| Formula | Symmetry | System | Theory | net spin moment [μB/atom] |
|---|---|---|---|---|
| Cs$_2$Li$_2$O$_4$Rh | #71 | +1% biaxial strain in the (001) plane | HSE06 hybrid DFT | 0.11 |